First-principles data

* spinel MgSc2Se4 (Fd-3m): r²SCAN+rVV10 decomposition energy for Se(s) loss 1.91 eV per Se atom
* ScSiSe (P3̄m1): r²SCAN+rVV10 (remark: the crystal is unstable) decomposition energy for Se(s) loss 1.36 eV per Se atom
* Cd₆TeSe₅ (P3m1): r²SCAN+rVV10 decomposition energy for Se(s) loss 1.43 eV per Se atom
* NaIn3Al4Se8 (P1): r²SCAN+rVV10 (remark: the crystal is unstable) decomposition energy for Se(s) loss 1.56 eV per Se atom
* lanthanum gold selenide LaAuSe (Pnma): r²SCAN+rVV10 (remark: the crystal is unstable) decomposition energy for Se(s) loss 1.49 eV per Se atom
* ordered MgAl₂Se₃.₅S₀.₅ (R3m): r2SCAN (remark: the crystal is unstable) decomposition energy for Se(s) loss 1.64 eV per Se atom